Simulation summary

Task: estimate the HSE06 result for BaTe2F10 in C2/c.
Answer: theoretical band-gap energy 6.60 eV

Task: estimate the r2SCAN+rVV10 result for ZnAl2Te4 in I-4.
Answer: theoretical band-gap energy 2.06 eV